## α-quartz SiO2(0001) with 9.7 × 10¹⁴ F atoms/cm², etch step (*O)2SiF2 + FNO(g) → (*O)SiF3 + *ONO (FNO breaking the Si-O back bond), 1.44 nm² cell
r2SCAN+rVV10 results
remark: one edge is a state of the slab's back
highest occupied level of the slab (before the step, relative to vacuum): -9.36 eV
lowest unoccupied level of the slab (before the step, relative to vacuum): -2.79 eV

## Yb(C5H5)3 (solid), molecular crystal, space group P212121, 4 formula units per primitive cell
rev-vdW-DF2 results
remark: this method missed its lab check on differences between like compounds
change in zero-point energy on sublimation: -3.8 kJ/mol

## a-In–Ga–Zn–O with cation ratio In:Ga:Zn = 5:1:6, O atom (bonded to 4 Zn; 3.30 Å from the defect) at an O vacancy (charge +2; the missing O was bonded to 2 In and 2 Zn; nearest metals In at 2.5 Å, Zn at 2.6 Å, Zn at 2.6 Å, Zn at 2.6 Å and In at 2.7 Å)
LAK on r2SCAN geometries results
remark: such values missed their lab check; a learned potential made the glass; the sign means little, as η is near 1
quadrupole coupling C_Q of ¹⁷O: -2.35 MHz

## gas-phase reaction CrI → Cr + I
a collision-limit estimate on ωB97M-V//PBE0-D3(BJ) results
remark: not checked against measurements
log10 of an upper bound on the high-pressure rate constant in s⁻¹ (200 °C): -13.6
log10 of an upper bound on the high-pressure rate constant in s⁻¹ (300 °C): -8.8
log10 of an upper bound on the high-pressure rate constant in s⁻¹ (400 °C): -5.4

## FeB-type HfSi (space group Pnma, #62), r2SCAN structure, axes b < c < a
r2SCAN with spin–orbit coupling + Boltzmann transport with a constant relaxation time results
remark: the same calculation in r2SCAN missed its lab check on Hall coefficients for a constant mean free path
ordinary weak-field Hall coefficient at 295 K (negative if electron-like) (field along a): -34.9 ×10⁻¹⁰ m³/C
ordinary weak-field Hall coefficient at 295 K (negative if electron-like) (field along b): -39.6 ×10⁻¹⁰ m³/C
ordinary weak-field Hall coefficient at 295 K (negative if electron-like) (field along c): -11.0 ×10⁻¹⁰ m³/C
ordinary weak-field Hall coefficient at 295 K (negative if electron-like) (averaged over directions): -28.5 ×10⁻¹⁰ m³/C

## H-covered Si(001)-2×1, strained by −3.0% in its plane, reaction GeH4(g) + H* → GeH3* + H2(g) (exchange with a surface group; the two bonds swap partners) at a surface Si atom, 2.22 nm² cell
ωB97M-V//r2SCAN+rVV10 with a CCSD(T) cluster correction results
remark: not checked against measurements; a lower path may exist
activation barrier (from the adsorbed state): 3.01 eV
transition-state energy (relative to the separated reactants): 2.79 eV
reverse barrier (from the adsorbed products): 3.13 eV
overall barrier (largest rise from any state to a later one, desorption included): 3.01 eV

## gaseous LaCl2(NCO), name: dichloro(isocyanato)lanthanum
r2SCAN-D4//ωB97X-D3(BJ) results
remark: not checked against measurements
vertical ionization energy: 9.93 eV
adiabatic ionization energy: 9.57 eV
vertical electron affinity: 1.46 eV
adiabatic electron affinity: 1.53 eV
anion vertical detachment energy: 1.70 eV

## monoclinic (P21/c) Hf0.5Zr0.5O2 with Al on 12.5% of the cation sites and F on 6.25% of the anion sites, stress-free, one quasi-random Hf14Zr14Al4O60F4 cell
HSE06 results
remark: not checked against measurements
calculated band gap (counting any defect levels): 5.7 eV

## Mn/1T-SnS2 monolayer with one upper-face S monovacancy (one Mn atom, no substrate)
RPBE on r2SCAN+rVV10 geometries results
remark: not checked against measurements; a trap on the path costs more to leave; from below, a trap on the path costs more to leave; assumes that the spin changes freely; this method shows no barrier at that structure
barrier to pass through the sheet from where it lands (from above): -0.06 eV

## decomposition of adsorbed RhO(Me-amd) to adsorbed Rh(Me-amd) and adsorbed O on rhodium (111), Me-amd: N,N'-dimethylacetamidinate
r2SCAN+rVV10//rev-vdW-DF2 results
remark: this method puts whole depositions too far uphill; the slab's lower magnetic state isn't used
reaction energy (each species adsorbed separately): 0.16 eV

## Ir (space group Fm-3m), Cd on Ir's site at the coherent twin boundary on (111)
r2SCAN results
Bader charge of Cd (on the site nearest the fault plane): 0.61 e
distance from Cd to its nearest atom (on the site nearest the fault plane): 2.766 Å
Bader charge of Cd (far from the fault): 0.62 e
distance from Cd to its nearest atom (far from the fault): 2.761 Å
relaxation volume (far from the fault): 3.9 Å³

## aqueous cleavage of the Si-Cl bond of Si(OSiH3)2(OH)-Cl (a cluster model of SiO2 with leftover Cl) by water (helped by HF), 3 further explicit waters, etchant at 1 mol/L, associative path
LC-ωPBE-D3(BJ)/SMD//B3LYP-D4 results
remark: this method missed its lab check
Gibbs energy barrier at 25 °C (largest rise from the reactants or any minimum reached first): 52.0 kJ/mol
log10 of the Eyring rate per bond in s⁻¹ (25 °C, 1 mol/L of etchant): 3.7

## SiH3(NiPr2) on hydroxylated anatase TiO2(001) with 4.7 terminal OH per nm², coverage 0.78 per nm², intact
RPBE-D3//r2SCAN+rVV10 results
remark: not checked against measurements; the real surface's reconstruction is left out
adsorption energy (negative if bound): -0.92 eV

## single gas-phase pair of neutral Zn and Os atoms, lowest electronic state found
scalar-relativistic r2SCAN results
highest occupied orbital energy (1.4 Å apart): -4.84 eV
highest occupied orbital energy (1.5 Å apart): -4.37 eV
highest occupied orbital energy (1.6 Å apart): -3.96 eV
highest occupied orbital energy (1.8 Å apart): -4.35 eV
highest occupied orbital energy (2 Å apart): -4.53 eV
highest occupied orbital energy (2.2 Å apart): -4.70 eV

## bare amorphous InGaZnO4 substrate, C atom (in C6H18N3Si; bonded to 3 H and N; C-N 1.48 Å) of reacted SiH(NMe2)3 (split into C6H18N3Si (on O and Zn) and H (on Ga)), coverage 0.86 per nm²
r2SCAN ΔSCF on r2SCAN+rVV10 geometries results
remark: its lab check passed, but had no case like this; one small patch, and a learned potential made the glass; other products may be lower
core-level C 1s binding energy (from the vacuum level of the adsorbate-free surface, calibrated to one measured line): 291.88 eV

## P42/nmc-phase HfO2 with 12.5% La and 6.25% Ce cation substitution, compensated by vacancies on 3.12% of the O sites, stress-free, one quasi-random Hf26La4Ce2O62 cell
HSE06 results
remark: the same calculation in r2SCAN+rVV10 missed its lab check; the tetragonal cell is distorted, and is tetragonal only on average; the cell is held, and may deform if free
mean static permittivity (at fixed strain): 25.9
lowest principal static permittivity (at fixed strain): 22.9
middle principal static permittivity (at fixed strain): 26.8
highest principal static permittivity (at fixed strain): 28.0